Q: What does HSE06+D3(BJ) give for a complex of one sulfur vacancy and 2 fluorine atoms near the interface of amorphous HfO$_2$ on single-layer MoS$_2$ (1L-MoS$_2$ side of interface 1, defect-interface separation 1.5 Å) (remark: one site in one model; one charge is only metastable; this method missed its lab check)?
A: The defect level (-1/-2) above the valence band edge of monolayer MoS$_2$ is 2.13 eV and the defect level (-2/-3) above the valence band edge of monolayer MoS$_2$ is 2.51 eV.

Q: What does HSE06+D3(BJ) give for an O dangling bond backed by one Si near the amorphous SiO$_2$/monolayer MoS$_2$ interface (0.5 Å into the a-SiO$_2$ from interface 1) (remark: one site in one model; a metastable level; includes a wider rearrangement of the stack; this method missed its lab check)?
A: The defect level (+1/0) above the valence band edge of monolayer MoS$_2$ is 1.25 eV and the defect level (0/-1) above the valence band edge of monolayer MoS$_2$ is 0.89 eV.